Calculated properties

formula, space group, system, theory, result
AlS, -, "sheet, on the lattice of AlSe", r²SCAN, mean distance to the nearest neighbour 2.336 Å; height between the outermost atoms 2.793 Å; mean distance from the S site to its 3 nearest neighbours 2.339 Å
GeAs2S2Te2, -, "atomically thin sheet, at the lattice parameters of GeSb2S2Te2", LDA, mean distance to the nearest neighbour 2.673 Å; height between the outermost atoms 9.184 Å; mean distance from the As site to its 3 nearest neighbours 2.582 Å
MgFeClBr3, -, "sheet, +4% uniaxial strain in its plane, at right angles to a shortest lattice vector, other dimensions held", PBEsol, mean distance to the nearest neighbour 2.555 Å; height between the outermost atoms 2.956 Å; shortest distance from Fe to its first shell of neighbours 2.534 Å; longest distance from Fe to its first shell of neighbours 2.621 Å
PdAg2O2, Immm, "+3.6% biaxial strain in (001), no Poisson relaxation", PBE, mean distance to the nearest neighbour 2.193 Å; shortest distance from Pd to its first shell of neighbours 2.078 Å; longest distance from Pd to its first shell of neighbours 2.078 Å
ordered Sn0.25Si0.75O2, C2/m, +1.5% shear deformation between [100] and [010], PBE, mean distance to the nearest neighbour 1.814 Å; shortest distance from Si to its first shell of neighbours 1.765 Å; longest distance from Si to its first shell of neighbours 1.907 Å
Ag5LaBa2S6, C2/m, "+2.4% biaxial strain in (001), no Poisson relaxation", PBEsol, mean distance to the nearest neighbour 2.624 Å; shortest distance from Ag to its first shell of neighbours 2.386 Å; longest distance from Ag to its first shell of neighbours 2.995 Å
L12 Ni3Ge, Pm-3m, on the lattice of Ni3Mn, PBEsol, mean distance to the nearest neighbour 2.478 Å; mean distance from the Ge site to its 12 nearest neighbours 2.478 Å
ordered Sn0.5Ge0.5Se, -, "atomically thin sheet, strained +1% along both in-plane axes", PBEsol, mean distance to the nearest neighbour 2.597 Å; height between the outermost atoms 2.665 Å; shortest distance from Se to its first shell of neighbours 2.516 Å; longest distance from Se to its first shell of neighbours 3.088 Å
Zr2VN3, I4/mmm, at the lattice parameters of HfZr2N3, PBE, mean distance to the nearest neighbour 2.206 Å; mean distance from the V site to its 6 nearest neighbours 2.279 Å
VTiO4, Pmn2_1, at the lattice parameters of TiMnO4, PBEsol, mean distance to the nearest neighbour 1.847 Å; mean distance from the V site to its 6 nearest neighbours 1.928 Å
Na2BaS2, P-3m1, at the lattice parameters of BaAg2S2, PBEsol, mean distance to the nearest neighbour 2.733 Å; mean distance from the Na site to its 4 nearest neighbours 2.664 Å
hexagonal La2O2S, P-3m1, "+1.5% biaxial strain in the (0001) plane, other dimensions held", PBE, mean distance to the nearest neighbour 2.542 Å; shortest distance from S to its first shell of neighbours 3.084 Å; longest distance from S to its first shell of neighbours 3.084 Å
InSe, -, "sheet, -1.6% uniaxial strain in its plane, at right angles to a shortest lattice vector", PBE, mean distance to the nearest neighbour 2.671 Å; height between the outermost atoms 5.399 Å; shortest distance from Se to its first shell of neighbours 2.671 Å; longest distance from Se to its first shell of neighbours 2.681 Å; transverse strain in the plane 0.468 %
BiAl2LaO6, R32, at the lattice parameters of LaRu2BiO6, PBEsol, mean distance to the nearest neighbour 2.095 Å; mean distance from the Al site to its 6 nearest neighbours 1.997 Å
PdTe2 (palladium ditelluride), -, "atomically thin sheet, strained -2% along both in-plane axes", r²SCAN, mean distance to the nearest neighbour 2.591 Å; height between the outermost atoms 1.825 Å; shortest distance from Te to its first shell of neighbours 2.591 Å; longest distance from Te to its first shell of neighbours 2.768 Å
NiFe3B2, Fmm2, +1.2% shear deformation between [100] and [010], PBEsol, mean distance to the nearest neighbour 2.114 Å; shortest distance from B to its first shell of neighbours 2.082 Å; longest distance from B to its first shell of neighbours 2.147 Å
Zr4Se7S, -, "sheet, on the lattice of Mo4Se7S", PBEsol, mean distance to the nearest neighbour 2.547 Å; height between the outermost atoms 3.707 Å; mean distance from the Zr site to its 6 nearest neighbours 2.620 Å
Zn4AlVO8, P2/m, "+2.4% uniaxial strain along [001], other dimensions held", PBE, mean distance to the nearest neighbour 1.917 Å; shortest distance from Al to its first shell of neighbours 1.946 Å; longest distance from Al to its first shell of neighbours 1.966 Å
Hf3PbCa2O9, P4/mmm, at the lattice parameters of Sr2PbHf3O9, PBE, mean distance to the nearest neighbour 2.231 Å; mean distance from the Ca site to its 12 nearest neighbours 2.908 Å
Zr3S5Se, -, atomically thin sheet, PBEsol, mean distance to the nearest neighbour 2.555 Å; height between the outermost atoms 3.085 Å; lattice constant a 3.652 Å; mean distance from the Zr site to its 6 nearest neighbours 2.570 Å
Pt4YLaSi4, Cmmm, "under uniaxial strain of +1% in the [100] direction, other dimensions fixed", r²SCAN, mean distance to the nearest neighbour 2.590 Å; shortest distance from Pt to its first shell of neighbours 2.411 Å; longest distance from Pt to its first shell of neighbours 2.750 Å
Si7Ge3Sn4, Imm2, "under uniaxial strain of +1.5% in the [010] direction, other dimensions fixed", r²SCAN, mean distance to the nearest neighbour 2.486 Å; shortest distance from Ge to its first shell of neighbours 2.446 Å; longest distance from Ge to its first shell of neighbours 2.611 Å
NbTiBa2O6, P4/mmm, at the lattice parameters of Sr2TiNbO6, PBEsol, mean distance to the nearest neighbour 2.131 Å; mean distance from the Ba site to its 12 nearest neighbours 2.802 Å
RbAgAu6S4, Cm, on the lattice of RbKAu6S4, PBE, mean distance to the nearest neighbour 2.456 Å; mean distance from the Ag site to its 12 nearest neighbours 3.377 Å